Formula	Case	Functional	Remark	Result
(Na, Nb) co-substituted perovskite CaTiO$_{3}$ (2 Na on Ca sites and 2 Nb on Ti sites per 8 formula units)	one quasi-random cell, stress-free, space group P1	DD-PBE0 on r²SCAN+rVV10 geometries	not checked against measurements	computed band gap E$_{g}$ 3.94 eV
perovskite SrTiO3 with 1 Pb for Sr in 8 formula units	stress-free, space group R3	HSE06 on r²SCAN+rVV10 geometries	not checked against measurements	computed band gap E$_{g}$ 3.59 eV
Mg and Ti co-doped wurtzite AlN (8.33% and 8.33% of cation sites, respectively)	(0001) film at +3% biaxial strain, one quasi-random Al40Mg4Ti4N48 cell, lowest unconstrained path found for polarization reversal in 48 formula units	HSE06 on r²SCAN+rVV10 geometries	-	computed band gap E$_{g}$ (at the transition state) 2.82 eV
Hf$_{0.5}$Zr$_{0.5}$O$_{2}$:(La,P) in the polar Pca2₁ phase, on 3.12% and 3.12% of cation sites respectively	stress-free, one quasi-random Hf15Zr15LaPO64 cell	HSE06 hybrid DFT	not checked against measurements	computed band gap E$_{g}$ (counting any defect levels) 5.46 eV
Be and Zr co-doped wurtzite GaN (16.7% and 16.7% of cation sites, respectively)	stress-free, one quasi-random Ga32Be8Zr8N48 cell	HSE06 on r²SCAN+rVV10 geometries	this method missed its lab check	computed band gap E$_{g}$ (counting any defect levels) 3.26 eV
Na and B co-doped wurtzite ZnO (16.7% and 16.7% of cation sites, respectively)	stress-free, one quasi-random Zn32Na8B8O48 cell, uniform polarization reversal through the layered hexagonal structure	HSE06 on r²SCAN+rVV10 geometries	-	computed band gap E$_{g}$ (at the transition state) 2.59 eV
tetragonal (P42/nmc) Hf0.5Zr0.5O2 with Al on 3.12% of the cation sites and P on 3.12% of the cation sites	stress-free, one quasi-random Hf15Zr15AlPO64 cell	HSE06 hybrid DFT	not checked against measurements; the tetragonal cell is distorted, and is tetragonal only on average	computed band gap E$_{g}$ (counting any defect levels) 5.83 eV
layered hexagonal (held flat) Al0.67Sc0.33N with As on 2.08% of the anion sites	stress-free, one quasi-random Al32Sc16N47As cell	HSE06 on r²SCAN+rVV10 geometries	this method missed its lab check	computed band gap E$_{g}$ (counting any defect levels) 2.25 eV
perovskite KTaO3 with 1 Na for K in 8 formula units	stress-free, space group Pm-3m	DD-PBE0 on r²SCAN+rVV10 geometries	not checked against measurements	computed band gap E$_{g}$ 3.79 eV
polar orthorhombic (Pca21) HfO2 with Sc on 6.25% of the cation sites and compensating vacancies on 1.56% of the O sites	clamped to the polar phase's (111) plane at +2% biaxial strain, in its own lowest orientation, one quasi-random Hf30Sc2O63 cell	HSE06 on r²SCAN+rVV10 geometries	not checked against measurements	computed band gap E$_{g}$ (counting any defect levels) 5.14 eV
bilayer of PtSSe (Se-Pt-S from the bottom) on PtSSe (S-Pt-Se from the bottom) in AbC AbC stacking	sites lettered from the bottom, anions in capitals	optB86b-vdW	not checked against measurements	computed band gap E$_{g}$ 0.83 eV
ZrO$_{2}$:(Mg,W) in the polar Pca2₁ phase, on 3.12% and 3.12% of cation sites respectively	stress-free, one quasi-random Zr30MgWO64 cell, uniform polarization reversal with oxygen crossing the cation planes, through Pbcm	HSE06 on r²SCAN+rVV10 geometries	-	computed band gap E$_{g}$ (at the transition state) 3.80 eV